{"compound": "monoclinic HfO2", "space_group": "P21/c", "system": "Nb on Hf's site next to Y on Hf's site, charge 0, atom: Nb with 7 O at 1.89 to 2.25 Å, part of the defect", "method": "HSE06 ΔSCF on r2SCAN geometries", "remark": "such values missed their lab check, which had only other elements", "Nb 3d core-level shift with respect to Nb_Hf in the +1 charge state [eV]": -0.31}